First-principles data

When an In atom (bonded to 5 O; to 6 O without the defect; 2.35 Å from the defect) at an O vacancy (charge 0; the missing O was bonded to 4 In; nearest metals In at 1.7 Å, In at 1.9 Å, In at 2.4 Å, In at 2.7 Å and In at 3.5 Å) in amorphous In-Ga-Zn oxide (In:Ga:Zn = 4:1:1) is calculated with LAK on r²SCAN geometries (remark: such values missed their lab check, which had only other elements; a learned potential made the glass), the quadrupole coupling C_Q of ¹¹⁵In is -120 MHz.

When ZrCl<sub>4</sub> on hydroxylated wz-ZnO(0001) with 5.6 nm⁻² bridging OH (molecular adsorbate, areal density 0.92 nm⁻²) is calculated with rev-vdW-DF2//r²SCAN+rVV10 (remark: not checked against measurements; the slab has an unscreened polarization field; a bond of the surface opens), the adsorption energy (negative if bound) is -3.45 eV.

We ran r²SCAN+rVV10 on a single Ni adatom on TiN(111), with a full layer of NH in the places of the next N (remark: this method missed its lab check on barriers; an idealized termination) and found that its hopping diffusion barrier in the easiest direction is 1.127 eV.

We ran r2SCAN on an O atom (bonded to 1 In and 3 Zn; 2.77 Å from the defect) at an O vacancy (charge +2; the missing O was bonded to 2 In, 1 Ga and 1 Zn; nearest metals Ga at 2.0 Å, In at 2.1 Å, In at 2.5 Å, Zn at 2.6 Å and Zn at 3.2 Å) in amorphous InGaZnO_x (In/Ga/Zn molar ratio 4/2/3) (remark: not checked against measurements; a learned potential made the glass; without the cell's charged background, about 0.2 eV higher per unit of positive charge; with the core hole its sign may differ) and found that its initial-state O 1s binding-energy shift (relative to its element's mean in the defect-free film) is 0.59 eV and its initial-state O 1s binding-energy shift (relative to the same atom without the defect) is 0.43 eV.

When H atom transfer from adsorbed CHCHNH<sub>2</sub> to the Si-terminated NiSi<sub>2</sub>(111) surface, leaving CHCHNH* is calculated with optB88-vdW//rev-vdW-DF2 (remark: the same calculation in rev-vdW-DF2 missed its lab check), the activation barrier from the adsorbed reactant is 0.76 eV.

We ran PBEsol on HSE06 geometries on an yttrium substitutional on silicon in α-quartz SiO<sub>2</sub> (charge +1, spin 1, about C1 symmetry, nucleus: Si with 4 O at 1.59 to 1.67 Å, 3.94 Å from the atom with the most spin) (remark: a lower, rearranged state exists; the isotropic part lacks core polarization) and found that its isotropic ²⁹Si hyperfine coupling a is 14.3 MHz and its axial ²⁹Si hyperfine coupling b (A∥ = a + 2b) is -0.48 MHz.

When an In atom (bonded to 5 O at 2.05 to 2.24 Å) (the lower in coupling of 2 such) in a-InGaZnO<sub>4</sub> at a low density of 4.75 g/cm³ (quenched structure 3, no defects) is calculated with LAK on r²SCAN geometries (remark: such values missed their lab check, which had only other elements; a learned potential made the glass), the quadrupole coupling C_Q of ¹¹⁵In is -210 MHz.

We ran transition-state theory on r²SCAN+rVV10 on the reaction Hf(NO3)4 → Hf(NO3)3* + NO3* on a-MoO<sub>3</sub> surface (4.1 OH nm⁻²) representing the native oxide of molybdenum (1.46 nm² supercell, gas pressure 10 Pa) (remark: this method missed its lab check on sticking probabilities; a higher saddle may lie on the way; an unconfirmed saddle; an upper limit; one patch of a glass that a learned potential made; other bonds change too; the product can fall back, so it assumes a further step that takes 1 s; with estimated vibrations) and found that its log10 of the net rate per site in s⁻¹, ignoring competing reactions (150 °C) is -15.3, its log10 of the net rate per site in s⁻¹, ignoring competing reactions (250 °C) is -15.2, its log10 of the net rate per site in s⁻¹, ignoring competing reactions (350 °C) is -15.1 and its log10 of the net rate per site in s⁻¹, ignoring competing reactions (450 °C) is -15.1.

When an inhibitor layer of butanoic acid (bound by nPrCOOH → C4H7O* + O* + ½ H2) on Mo(110) (clean surface) (simulation cell cross-section 1.54 nm²) is calculated with optB88-vdW//r²SCAN+rVV10 (remark: r2SCAN+rVV10 missed its lab check on layers' densities and losses; the first product reacted further), the reaction energy per added molecule (from 3.9 to 4.6 per nm²) is -2.03 eV.

When the reaction SiI2* → SiI* + I* on Si-terminated tetragonal MoSi2(112) is calculated with harmonic transition-state theory on rev-vdW-DF2 (remark: this method missed its lab check on barriers; a pose with a barely broken bond is lower), the log10 of the forward rate constant in s⁻¹ (200 °C) is 11.8, the log10 of the forward rate constant in s⁻¹ (300 °C) is 11.9 and the log10 of the forward rate constant in s⁻¹ (400 °C) is 11.9.

When an O atom (bonded to 3 In and 1 Zn; 2.74 Å from the defect) at an O vacancy holding one H (charge -1; as H on metal; the missing O was bonded to 1 In and 3 Zn; nearest metals Zn at 1.6 Å, Zn at 1.8 Å, In at 2.0 Å, Zn at 2.1 Å and Zn at 3.5 Å) in amorphous In-Ga-Zn oxide (In:Ga:Zn = 1:1:4) is calculated with r2SCAN (remark: such values missed their lab check; a learned potential made the glass; it may ionize in a larger cell; metals trap two of the electrons, and in HSE06 such forms are almost never as stable as charge +1), the quadrupole coupling C_Q of ¹⁷O is 2.03 MHz and the field-gradient asymmetry η is 0.81.

When Ag<sub>2</sub>ScAl [#225] is calculated with r2SCAN (remark: not checked against measurements), the share of the projected density of states at the Fermi level (Sc s orbitals) is 1 %, the share of the projected density of states at the Fermi level (Sc p orbitals) is 1 %, the share of the projected density of states at the Fermi level (Sc d orbitals) is 54 %, the share of the projected density of states at the Fermi level (Al s orbitals) is 1 %, the share of the projected density of states at the Fermi level (Al p orbitals) is 22 % and the share of the projected density of states at the Fermi level (Ag s orbitals) is 5 %.

When Sb on In's site in bixbyite In2O3 [Ia-3] (in its lowest form at each charge) is calculated with DD-r²SCAN (remark: not checked against measurements), the lowest principal value of the elastic dipole (positive if it expands the crystal) (charge +2, Fermi level at the valence band top) is -3.2 eV, the middle principal value of the elastic dipole (positive if it expands the crystal) (charge +2, Fermi level at the valence band top) is -3.2 eV and the highest principal value of the elastic dipole (positive if it expands the crystal) (charge +2, Fermi level at the valence band top) is 1.6 eV.

When N/Co(0001) adlayer system with atomic N (cell cross-section 0.85 nm^2) is calculated with r²SCAN+rVV10//rev-vdW-DF2 (remark: not checked against measurements; its magnetic state may differ from rev-vdW-DF2's), the mean formation energy per adsorbate (15.3 per nm², against N2(g)) is 0.54 eV and the mean formation energy per adsorbate (16.5 per nm², against N2(g)) is 0.66 eV.

When a tin substitutional on yttrium in trigonal YOF (μ_Sn − μ_Sn(elemental) = 0 eV, μ_Y − μ_Y(elemental) = 0 eV) is calculated with r²SCAN with HSE06 band edges (remark: not checked against measurements), the formation energy with Fermi level at valence band top (charge +1) is 3.59 eV, the formation energy with Fermi level at valence band top (charge 0) is 7.34 eV, the formation energy with Fermi level at valence band top (charge -1) is 10.90 eV and the formation energy with Fermi level in mid gap is 6.91 eV.

When gaseous CHF2CN (name: difluoroacetonitrile) is calculated with PBE0-D3(BJ)//ωB97X-D3(BJ) (remark: not checked against measurements; the ion is at best metastable), the anion vertical detachment energy (the anion is much stretched) is 2.61 eV.

We ran LAK on r²SCAN geometries on β-Ga2O3 (C2/m) with La on 4.17% of the Ga sites (1.6×10²¹ cm⁻³) (periodic array of neutral dopants, site beside 6 O, at the undoped r2SCAN lattice, site symmetry m, no spin-orbit coupling) (remark: the same calculation in HSE06 missed its lab check; other states lie between the host-like edges) and found that its theoretical change in the band gap on doping (between the host-like band edges) is 0.185 eV.

When the gas-phase ion-pair formation e⁻ + Mo(O)MeCl → MoMeCl⁺ + O⁻ + e⁻ is calculated with CCSD(T)//ωB97X-D3(BJ) (remark: not checked against measurements; some of this molecule's thresholds have a large triples correction), the thermochemical threshold energy at 0 K is 13.51 eV.

When the dissociation of adsorbed SiO into adsorbed O and Si on Al/Ni-terminated NiAl(110) is calculated with rev-vdW-DF2, the O-Si distance in the transition state (breaking bond) is 2.88 Å, the magnitude of the transition state's imaginary frequency (rigid slab) is 158 cm-1, the net Bader charge on the adsorbate in the transition state is -1.45 e and the zero-point correction to the forward barrier is -0.02 eV.

We ran transition-state theory on rev-vdW-DF2//r²SCAN+rVV10 on the reaction SiH2* → SiH* + H* (decomposition of an adsorbed fragment; the group's H moves to a surface Si atom that is bonded to its site) bridging neighbouring atoms of two dimers in one row (Si and Si) on otherwise clean Si(001)-2×1, strained by +3.0% in its plane (2.51 nm² cell) (remark: r2SCAN+rVV10 missed its lab check on barriers; a bare dimer is flat rather than buckled in some state; a state with two lone dangling bonds may have a lower, spin-polarized form; its electronic state is in doubt; on this stretched face a flat dimer may be lower; the reference surface isn't in its lowest form) and found that its log10 of the rate constant of crossing the barrier in s⁻¹ (from the start of the path, 400 °C) is 9.1, its log10 of the rate constant of crossing the barrier in s⁻¹ (from the start of the path, 600 °C) is 10.0, its log10 of the rate constant of crossing the barrier in s⁻¹ (from the start of the path, 800 °C) is 10.7 and its log10 of the rate constant of crossing the barrier in s⁻¹ (from the start of the path, 1000 °C) is 11.1.

When one Al atom on free-standing monolayer 1H-MoSe2 with a vacancy of one Mo and all its six Se neighbours is calculated with RPBE on r²SCAN+rVV10 geometries (remark: the same calculation in r2SCAN+rVV10 missed its lab check; the empty opening is metastable), the binding energy (at its deepest site, against the free atom, positive if bound) is 5.60 eV and the energy relative to an adatom on the pristine sheet (at its deepest site) is -4.81 eV.

When a defect pair of an interstitial hydrogen atom and an aluminum substitutional on titanium in anatase (TiO<sub>2</sub>) (charge 0, C1 symmetry, local vibrational mode: the highest of 2, mainly a stretch of O-H) is calculated with r2SCAN, the anharmonic fundamental wavenumber (along this mode alone) is 3399 cm-1, the anharmonic first-overtone wavenumber is 6613 cm-1, the anharmonic fundamental wavenumber (with D in place of H) is 2507 cm-1, the anharmonic H/D wavenumber ratio is 1.356 and the anharmonic change of the wavenumber (from the harmonic one) is -5.0 %.

We ran rev-vdW-DF2//PBE0-D3(BJ) on the gas-phase reaction cyclo[C(CH3)CH2CH2CH2CH] → MeCpH + H2 (MeCpH: 1-methylcyclopentadiene) (remark: not checked against measurements) and found that its reaction enthalpy at 298 K is 88.4 kJ/mol.

We ran ωB97M-V//ωB97X-D3(BJ) on the gas-phase dissociation MoO2(OMe)2 → MoO2(OMe) + OCH3 (remark: not checked against measurements) and found that its bond dissociation energy at 0 K is 4.02 eV.